DFT results

With MACE-MPA-0 (machine-learned potential), we obtain for Ir2CaO6 [P-31m, trigonal] a formation energy of -1.43 eV per atom.